We ran r2SCAN+D3(BJ)-ATM on Zn2Ge (space group Fm-3m) and found that its theoretical bandgap energy is 0.00 eV. We ran HSEsol on Ag2NaAsSe4 (space group I-4) (at the lattice parameters of Ag2CuAsSe4) and found that its theoretical bandgap energy is 1.36 eV.